DFT results

Formula & Space group & Theory & μ$_{0M}$ [T] & Spin polarization at E$_{F}$ [%] \\
\hline
sodium manganese chromium selenide (Na$_{3}$Mn$_{2}$CrSe$_{6}$) & #12 & DFT (r2SCAN) & 0.50 & 100 \\